First-principles data

| Crystal | Symmetry | System | Theory | Remark | Specific surface energy [J m⁻²] |
|---|---|---|---|---|---|
| rhombohedral MgCd₄Se₂Te₃ (11-20) surface | #160 | 6.7 Å film | BEEF-vdW | doubtful: it includes the strain energy of another functional's geometry | 0.31 |
| hexagonal Sc₄ZnC₂Bi (11-20) surface | #187 | 8.4 Å film | r²SCAN+rVV10 | doubtful: it includes the strain energy of another functional's geometry | 1.41 |
| MgY3Pd2CuAl2 | Amm2 | (110) surface, 3.8 Å film | PBEsol | - | 1.48 |
| orthorhombic strontium dioxide (SrO₂) | #63 | (100)-oriented surface, 5.2 Å film | HSE06 | - | 0.38 |
| Zr4NbPd3 | P4/mmm | (110) surface, 4.8 Å film | HSEsol | doubtful: it includes the strain energy of another functional's geometry | 1.74 |
| tetragonal Nb₄CrN₅ (001) surface | #87 | 6.5 Å film | MACE-MPA-0 (machine-learned potential) | - | 1.03 |
| rhombohedral K₄HgP₂ (11-20) surface | #166 | 8.4 Å film | PBEsol | - | 0.32 |
| monoclinic NaGaAs (001) surface | #12 | 14.2 Å film | LAK | doubtful: it includes the strain energy of another functional's geometry | 0.26 |
| scheelite-type barium tungsten oxide (001) surface | - | 12.5 Å film | rSCAN | doubtful: it includes the strain energy of another functional's geometry | 0.44 |
| orthorhombic VNiSi (010) surface | #62 | 3.5 Å film | HSE06 | doubtful: it includes the strain energy of another functional's geometry | 2.25 |
| triclinic Au₁₃Cu₂ (100) surface | #2 | 9.9 Å film | HSE06 | doubtful: it includes the strain energy of another functional's geometry | 1.03 |
| Ca3NiAl3Si2 | P-62m | (10-10) surface, 5.9 Å film | BLYP | doubtful: it includes the strain energy of another functional's geometry | 0.89 |
| Ti4Ru5Ge | P4/mmm | (101) surface, 6.0 Å film | HSE06 | doubtful: it includes the strain energy of another functional's geometry | 3.02 |
| CsBrF6 | R-3m | (11-20) surface, 14.4 Å film | PET-MAD-S 1.6 (machine-learned potential) | - | 0.13 |
| NiHfAs2 | P4/nmm | (100) surface, 5.7 Å film | PET-OMat-S (machine-learned potential) | - | 1.15 |
| orthorhombic LaRu₂AlO₆ (010) surface | #31 | 11.1 Å film | HSE06 | doubtful: it includes the strain energy of another functional's geometry | 1.07 |
| tetragonal PdCuSn (001) surface | #139 | 20.3 Å film | r2SCAN | - | 0.81 |
| orthorhombic Mg₂Cd₂HgTe₅ (100) surface | #44 | 4.6 Å film | PET-MAD-S 1.6 (machine-learned potential) | - | 0.26 |
| orthorhombic rubidium bisulfide (RbHS) | #63 | (100)-oriented surface, 4.9 Å film | PET-OMAD-S (machine-learned potential) | - | 0.17 |
| trigonal Ti₂CoNi₂Si₄ (11-20) surface | #156 | 3.8 Å film | SevenNet-0 (machine-learned potential) | - | 1.46 |
| cubic AcSCl (110) surface | #216 | 22.1 Å film | PET-OMat-S (machine-learned potential) | - | 0.41 |
| hexagonal HCoOCl (11-20) surface | #186 | 4.9 Å film | r2SCAN | - | 0.42 |
| orthorhombic Sc₂HfPd₃Ge₃ (010) surface | #38 | 11.6 Å film | r²SCAN+D3(BJ) | - | 2.10 |
| cubic Cs₂MnBr₆ (111) surface | #225 | 12.2 Å film | r²SCAN+rVV10 | doubtful: it includes the strain energy of another functional's geometry | 0.16 |